DFT results

We ran RPBE on the (010) facet of SrRhSn4 in Cmcm and found that its adsorption energy of CO calculated with the RPBE functional is -0.27 eV, its adsorption energy of COOH calculated with the RPBE functional is -0.37 eV and its difference in adsorption energies ΔΔE_ads(CO − COOH) at the RPBE level is 0.10 eV.

When SnSe5 in C2/m is calculated with DFT-r2SCAN, the ion-clamped dielectric constant (r²SCAN) is 14.94.

When PaP in Fm-3m is calculated with DFT-r2SCAN, the ρ is 9.82 g/cm³, the energy above the lowest-energy combination of other phases is -263 meV per atom, the energy of cohesion is 6.34 eV atom⁻¹ and the Fermi-level density of states is 0.81 per eV per atom.

We ran DFT-r2SCAN on the (11-2) facet of AuSi15B8P8 in C2 and found that its surface energy σ is 1.45 J/m².

When Li4RhIn in P21/m is calculated with DFT-r2SCAN, the surface energy of the most stable facet and termination is 0.47 J/m² and the Φ (lowest-energy face, lowest-energy termination) is 2.47 eV.

When Ta2Pd9Ag in P4/mmm is calculated with DFT-r2SCAN, the cell volume per atom is 15.3 Å³/atom.

We ran DFT-r2SCAN on Be2PbSnP4 in I-4 and found that its magnetic moment is 0.00 μB per atom.

We ran DFT-HSE06 on Sc2TiO5 in Pnma and found that its theoretical energy gap is 5.04 eV.